Q: What does mBJ give for hafnium zirconium titanium oxide (HfZrTi₂O₈) (Imm2, no. 44)?
A: The hole eff. mass (directional harmonic avg.) is 2.268 m₀.

Q: What does vdW-DF give for BaPdNiAs2 (I-4m2) (+1% biaxial strain in the (110) plane)?
A: The cell volume per atom is 23.2 Å^3/atom.